With LAK, we obtain for CaMgPd (space group Pnma, no. 62) (relaxed using the r2SCAN functional, b the shortest axis and c the longest) a ballistic-limit conductance per cross-sectional area, current crossing the (111) plane of 0.497 ×10¹⁵ S/m².
Calculations on L12 TaIr3 (space group Pm-3m) with r2SCAN + spin-orbit coupling (remark: not checked against measurements) yield a ballistic-limit conductance per cross-sectional area, current crossing the (001) plane of 0.534 ×10¹⁵ S/m², a ballistic-limit conductance per cross-sectional area, current crossing the (110) plane of 0.506 ×10¹⁵ S/m², a ballistic-limit conductance per cross-sectional area, current crossing the (111) plane of 0.516 ×10¹⁵ S/m² and a ballistic conductance per area, mean over all planes of 0.519 ×10¹⁵ S/m².